1. wurtz-stannite CdCu2Se4Si, B_Si center, 1/4 substitution: DFT-PBEsol substitution energy 1.1 eV